First-principles data

crystal & space group & system & functional & result \\
\hline
NbAl$_3$ (niobium trialuminide) & Pmm2, No. 25 & - & WC & volume 16.2 Å³ per atom \\
Rb$_4$HfS$_4$ & I$\bar{4}$2m, No. 121 & external pressure of 2 GPa & hybrid DFT (HSE06) & change in volume -19.74 % \\